Simulation summary

HSE06 gives a (11̄1)-oriented surface of AgMoF₆ (space group P1̄) (F-terminated, with 2 F beneath, from the bulk band edges) an electron affinity χ of 5.6 eV.
HSE06 gives a (001)-oriented surface of BaHfN₂ (space group P4/nmm) (Ba-terminated, with N beneath, from the bulk band edges) an electron affinity χ of 0.1 eV.
r2SCAN+rVV10 gives a (001)-oriented surface of In₂GeTe (space group I4̄2d) (terminated by a half layer of In, with GeTe beneath, from the bulk band edges) an electron affinity χ of 4.3 eV.
r2SCAN predicts that a (111)-oriented surface of LaY₇O₁₂ (space group I2₁2₁2₁) (terminated by 2 O, with 4 O, 2 O and 4 O beneath, from the bulk band edges) has an electron affinity χ of 1.6 eV.